Computed values

| Crystal | System | Theory | Remark | Result |
|---|---|---|---|---|
| clean c-TaN(100) with a distorted structure | F atom (bonded to Ta of the surface) of reacted HF (split into F (on Ta) and H (on Ta)), at a coverage of 0.65/nm² | PBEsol ΔSCF on r2SCAN+rVV10 geometries | not checked against measurements; the thin slab distorts; the surface is metastable, as it has a lower form; the slab is probably too thin, so it may be 0.4 eV off; other products may be lower | core-level F 1s binding-energy shift (relative to F bonded to H in gaseous HF, after adding the adsorbate-free surface's work function) -6.55 eV |
| bare Ge(100) slab with p(2×2) dimer buckling | F atom (bonded to Ge of the surface; F-surface Ge 1.76 Å) of reacted XeF2 (split into Xe (with no bond to the surface) and 2 × F (on Ge)), at a coverage of 0.78/nm² | r2SCAN ΔSCF on r2SCAN+rVV10 geometries | not checked against measurements; other products may be lower | core-level F 1s binding-energy shift (relative to F bonded to Xe in gaseous XeF2) -2.42 eV; initial-state part of the F 1s shift (relative to F bonded to Xe in gaseous XeF2) -0.57 eV; final-state (screening) part of the F 1s shift (relative to F bonded to Xe in gaseous XeF2) -1.85 eV |